D019 Mg3Sn(0001) surface, d_slab = 10.3 Å by DFT (PBEsol) => E_surf 0.54 J m-2
Mo1 Pt2(010) surface (space group Immm), d_slab = 5.9 Å by DFT (PBEsol) => E_surf 3.18 J m-2
NaAlGe (space group P4/nmm), (100) surface, 12.4 Å film by optB86b-vdW (remark: doubtful: it includes the strain energy of another functional's geometry) => E_surf 0.68 J m-2
C1 Hf1 O1 Sr1(11-20) surface (space group R3m), d_slab = 6.9 Å by PW91 (remark: doubtful: it includes the strain energy of another functional's geometry) => E_surf 1.18 J m-2
VTaO4 (space group Cmmm), (100) surface, 6.6 Å film by DFT (PBEsol) => E_surf 0.90 J m-2
In1 Se1(010) surface (space group Pnnm), d_slab = 16.6 Å by DFT (r2SCAN) (remark: doubtful: it includes the strain energy of another functional's geometry) => E_surf 0.68 J m-2
gamma-LiAlO2(001) surface, d_slab = 7.9 Å by WC (remark: doubtful: it includes the strain energy of another functional's geometry) => E_surf 1.65 J m-2
WC-type MoP(11-20) surface, d_slab = 6.5 Å by DFT (PBE) => E_surf 2.33 J m-2
fcc Al(111) surface, d_slab = 16.3 Å by DFT (PBE) => E_surf 0.87 J m-2 [measured: Al (Fm-3m): mean surface energy = 0.98 J/m²]
Al4GeO8 (space group C2/m), (001) surface, 22.8 Å film by DFT (PBE) => E_surf 1.41 J m-2
Al1 Ga1(10-10) surface (space group R-3m), d_slab = 10.1 Å by DFT (PBE) => E_surf 0.57 J m-2
N3 Sc2 Y1(110) surface (space group I4/mmm), d_slab = 4.6 Å by DFT (PBEsol) => E_surf 1.12 J m-2